r2SCAN gives Pd2InSb [Pmn21, #31] a ρ of 9.56 g cm⁻³, an energy relative to competing phases of 11 meV per atom, an E_coh of 3.79 eV/atom and a D(EF) of 0.27 per eV per atom.

r2SCAN predicts that Y2Mn3Ge [R-3m, #166] has a net magnetic moment μ of 0.00 μ_B/atom.

HSE06 predicts that Y2Ti2O7 [C2/m, #12] has a computed lowest direct bandgap of 5.74 eV.

the RPA on formation and cohesion (on r2SCAN's orbitals) gives akimotoite (MgSiO3) [R-3, #148] a RPA atomization energy per atom of 5.68 eV/atom and a formation energy E_f at the RPA level of -3.04 eV/atom. In the lab, it shows a formation enthalpy of -1486.6 kJ/mol (ilmenite, 298 K).

PBEsol+DMFT at 600 K, paramagnetic predicts that Ni2MoO4 [Fd-3m] (double counting: following, bands: pbesol, kelvin: 600) has a DMFT band gap in the paramagnetic phase of 1.4 eV, a largest dynamically screened local magnetic moment along a single axis in the paramagnetic phase (DMFT) of 1.87 μ_B and a largest unscreened (instantaneous) local moment along one axis within DMFT of 2.12 μ_B.

r2SCAN+rVV10 predicts that the (211) surface of SnPo [Fm-3m] has a surface energy per unit area of 0.43 J/m2.

DD-RSH-CAM with spin-orbit coupling predicts that Zn2Ti3O8 [P-4, #81] has a computed energy band gap of 7.11 eV.

r2SCAN gives NiPd2Se [Cmcm, #63] an atomic volume of 15.0 Å3/atom.

r2SCAN+rVV10 predicts that K2BaTe2 [P-3m1, #164] has a net magnetic moment μ of 0.00 μ_B/atom.

r2SCAN predicts that the (001) surface of InVO4 [I41/a, #88] has a surface energy per unit area of 0.62 J/m2.

r2SCAN gives BaMn3FeF11 [C2, #5] an E_form of -3.05 eV/atom.

r2SCAN+U+rVV10 predicts that Cu2Cr3F21 [P-1, #2] has a ρ of 3.31 g cm⁻³ and an energy relative to competing phases of 20 meV per atom.

r2SCAN gives FeCoAl3 [Cmmm, #65] a maximum local magnetic moment of 0.71 μ_B, a saturation magnetisation μ_0M_s of 0.00 T and a magnitude of the spin polarization at the Fermi level of 0.00 %.

r2SCAN predicts that CoGaAl2 [P63cm, #185] has a net magnetic moment μ of 0.00 μ_B/atom.

r2SCAN gives the (011) surface of K3LiGe4 [Pnma, #62] a surface energy per unit area of 0.28 J/m2.

r2SCAN gives Au2InSn2Si3 [P3m1] a ρ of 7.55 g cm⁻³, an energy relative to competing phases of 76 meV per atom, an E_coh of 3.76 eV/atom and a D(EF) of 0.24 per eV per atom.